Computed values

beta-Ga2O3 in C2/m, Os on Ga's site, on the Ga site with 6 O neighbours at a mean 2.00 Å, net spin 2 μB at charge +1 and 1 μB at charge 0 by HSE06 (remark: the host also self-traps holes; such energies were too low in their lab check) => Eem^vert (h⁺ capture, initial q = 0) 2.58 eV, vertical optical transition energy for hole ionization at q = +1 4.19 eV
HfZrO4 (hafnium zirconate) in Pc, chromium-for-hafnium substitution (Cr_Hf), net magnetization 2 μB (q = 0), 3 μB (q = -1) by DD-r2SCAN (remark: such values missed their lab check) => vertical PL energy, conduction band electron captured by the defect at q = 0 3.14 eV, E_abs for electron photoemission to the conduction band from q = -1 (vertical) 5.70 eV
Si (elemental silicon), complex of a substitutional tellurium impurity and a substitutional tellurium impurity (Te_Si–Te_Si), net magnetization 0 μB (q = +2), 1 μB (q = +1) by r²SCAN (remark: it has rearranged away from the named sites; depends on the cell's size; such energies were too low in their lab check) => vertical PL energy, conduction band electron captured by the defect at q = +2 0.27 eV, E_abs for electron photoemission to the conduction band from q = +1 (vertical) 0.33 eV, Eem^vert (h⁺ capture, initial q = +1) 0.45 eV, vertical optical transition energy for hole ionization at q = +2 0.50 eV